AgHg2GaTe4 (I-42m); WC; minimum optical phonon frequency ω_min at the Γ point (imaginary modes negative) 13.79 1/cm
plumbic chloride (I-42m); SevenNet-l3i5+D3(BJ) (machine-learned potential); minimum optical phonon frequency ω_min at the Γ point (imaginary modes negative) 59.24 1/cm
Pt2In2B (Immm); PBEsol; minimum optical phonon frequency ω_min at the Γ point (imaginary modes negative) 27.61 1/cm
RaS2 (C2/c), +1.6% biaxial strain in the (001) plane; HSE06; minimum optical phonon frequency ω_min at the Γ point (imaginary modes negative) 50.30 1/cm
YAlSn (P-6m2), on the lattice of LaAlSn; PET-OMat-S (machine-learned potential); minimum optical phonon frequency ω_min at the Γ point (imaginary modes negative) -60.18 1/cm
OsTlOCl4 (C2/m); rVV10; minimum optical phonon frequency ω_min at the Γ point (imaginary modes negative) 40.21 1/cm
MgCdZn2Se2S2 (C2), -2.25% biaxial strain in the (001) plane, other dimensions held; HSE06; minimum optical phonon frequency ω_min at the Γ point (imaginary modes negative) 64.32 1/cm
LaEuPo2 (P4/mmm), +2.25% shear strain between [001] and [100]; PBEsol; minimum optical phonon frequency ω_min at the Γ point (imaginary modes negative) 37.03 1/cm
HfSn2S6 (P-31m), on the lattice of HfTi2S6; r²SCAN+D3(BJ); minimum optical phonon frequency ω_min at the Γ point (imaginary modes negative) 31.74 1/cm
HfSeH2 (R3m), -0.75% biaxial strain in the (0001) plane; rev-vdW-DF2; minimum optical phonon frequency ω_min at the Γ point (imaginary modes negative) 161.2 1/cm
GaB2N2P (I-4m2); SevenNet-0 (machine-learned potential) (remark: doubtful: it relaxed to a cell whose proportions differ from the given one's by over 8%); minimum optical phonon frequency ω_min at the Γ point (imaginary modes negative) 163.2 1/cm
YRe2Ga2C (P4/mmm); MACE-MPA-0 (machine-learned potential); minimum optical phonon frequency ω_min at the Γ point (imaginary modes negative) 50.63 1/cm
Pb5SSe3Te (I4mm), -2.25% uniaxial strain along [001], other dimensions held; HSE06; minimum optical phonon frequency ω_min at the Γ point (imaginary modes negative) -63.29 1/cm
InAlSb2 (R3m), +1.6% uniaxial strain along [11-20]; HSE06; minimum optical phonon frequency ω_min at the Γ point (imaginary modes negative) 32.64 1/cm
LiYRhP (F-43m); PBEsol; minimum optical phonon frequency ω_min at the Γ point (imaginary modes negative) 153.3 1/cm; optical birefringence (extraordinary minus ordinary) 0.000
Ba2LaRuO6 (P-1); r2SCAN (remark: not the ground state); minimum optical phonon frequency ω_min at the Γ point (imaginary modes negative) 45.69 1/cm